hybrid DFT (HSE06) run on Ga2B4As3Bi3 in P3m1, no. 156 finished: calculated E_g (direct) = 0.174 eV
r²SCAN+D3(BJ) run on B5P2AsBi2 in C2, no. 5 finished: calculated E_g (direct) = 1.676 eV
DFT (PBEsol) run on HfGeO4 in P-42_1m, no. 113 finished: calculated E_g (direct) = 2.490 eV
hybrid DFT (HSE06) run on RbPBr6 in C2/m, no. 12, -1.5% biaxial strain in the (001) plane finished: calculated E_g (direct) = 1.713 eV, ΔE vs. the undeformed cell = 0.371 meV/atom, average in-plane normal stress (+ tensile, − compressive) = -0.114 GPa
DFT (r2SCAN) run on Cd2GeSiP4 in I-4, on the lattice of Cd2GeSiAs4 finished: calculated E_g (direct) = 0.981 eV
DD-RSH-CAM run on PdAl2F6 in Fm-3m, no. 225 finished: calculated E_g (direct) = 2.682 eV
hybrid DFT (HSE06) run on AlZrCN in R3m, no. 160 finished: calculated E_g (direct) = 2.156 eV
DFT (r2SCAN) run on calcium ferrite-type CaAl2O4 in Pnma finished: calculated E_g (direct) = 5.471 eV